Simulation summary

crystal & symmetry & theory & ratio of absorption cross-section to particle volume for a small sphere suspended in water at wavelengths of 400 to 700 nm [μm²/μm³] & ratio of absorption cross-section to particle volume for a small sphere suspended in water at wavelengths of 700 to 1350 nm [μm²/μm³] \\
\hline
SnZn₂Pd₄Mg & P4/mmm, #123 & DFT (r2SCAN) & 34 & 2.3 \\